Simulation summary

alpha-cristobalite SiO₂ (101) surface carrying 4.9 × 10¹⁴ single silanols/cm², band of the bend of OH bonded to Si (the lower in wavenumber of 2 such; one mode per cell) at the reacting site after the step Ge-O-H* + Hf(NMe2)4 → Ge-O-Hf(NMe2)3* + HNMe2 (earlier: GeCl4 binds at O-H and loses Cl as HCl, then H2O replaces the grafted group's Cl with OH, releasing HCl (three times)), 1.6 nm² per periodic cell / r2SCAN+rVV10 (remark: such values missed their lab check in r2SCAN+rVV10; the product may have lower forms) / harmonic wavenumber 1034 cm-1 / harmonic wavenumber with D in place of H 791 cm-1
hydroxylated α-Al₂O₃(0001) slab bearing 15.3 bridging OH per square nanometer of surface, band of the O-H stretch of OH bonded to Hf (3 modes per cell) at the reacting site before the step O-H* + O-Hf(OH)3* → (O)2Hf(OH)2* + H2O (earlier: HfCl4 binds at O-H and loses Cl as HCl, then H2O replaces the grafted group's Cl with OH, releasing HCl (three times)), 1.4 nm² per periodic cell / r2SCAN+rVV10 (remark: such values missed their lab check in r2SCAN+rVV10) / harmonic wavenumber (intensity-weighted mean) 3852 cm-1 / anharmonic wavenumber (Morse estimate) 3666 cm-1 / harmonic wavenumber with D in place of H 2805 cm-1
hydroxylated (-111) face of monoclinic-phase HfO₂ with singly coordinated OH at 2.3 nm⁻² and bridging OH at 2.3 nm⁻², band of the bend of OH bonded to two Hf (the higher in wavenumber of 2 such; 2 modes per cell) at the reacting site before the step O-H* + MoOCl4 → O-MoOCl3* + HCl, 1.3 nm² per periodic cell / r2SCAN+rVV10 (remark: such values missed their lab check in r2SCAN+rVV10; other bonds also changed, which the equation doesn't show) / harmonic wavenumber (intensity-weighted mean) 1084 cm-1 / harmonic wavenumber with D in place of H 786 cm-1
gallium mononitride (GaN), complex formed by a substitutional As impurity at the N site and a substitutional B impurity at the Ga site, charge +1, Cs symmetry, local vibrational mode: the 3rd highest of 7, mostly of atoms other than the defect's B, in a phonon gap / PBEsol at r2SCAN's lattice (remark: its lab check passed, but had no case like this) / harmonic wavenumber 497 cm-1
clean (111) surface of iridium, band of the Si-Cl stretch of Cl bonded to Ir and Si (mixed with the symmetric Ir-Si stretch of SiH bonded to Cl and two Ir; the higher in wavenumber of 2 such; one mode per cell) at the reacting site before the step SiH2Cl* → SiH2* + Cl* (earlier: SiH2Cl2 dissociates at its bond to Cl), 1.0 nm² per periodic cell / DFT-PBEsol (remark: such values missed their lab check in r2SCAN+rVV10; one H had left the Si atom beforehand, which the equation doesn't show) / harmonic wavenumber 444 cm-1
zinc-blende carborundum, complex formed by a substitutional P impurity at the Si site and a Si vacancy, 3C polytype, charge -1, Cs symmetry, local vibrational mode: the highest of 3, mainly a stretch of C-P / DFT (r2SCAN) (remark: may lie within the host's longitudinal optical band) / harmonic wavenumber 992 cm-1
elemental silicon (Si), complex formed by substitutional B and a Mn interstitial defect, charge 0, Cs but nearly C3v symmetry, local vibrational mode: the highest of 3 / HSE06 at r2SCAN's lattice / harmonic wavenumber (64-site cell, one k-point) 670 cm-1
clean (0001) surface of ruthenium, band of the rock of CH3 bonded to Al (the higher in wavenumber of 2 such; one mode per cell) at the reacting site after the step AlMe2(OiPr) → AlMe(OiPr)* + Me*, 1.0 nm² per periodic cell / rev-vdW-DF2 (remark: such values missed their lab check in r2SCAN+rVV10; the product may have lower forms) / harmonic wavenumber 657 cm-1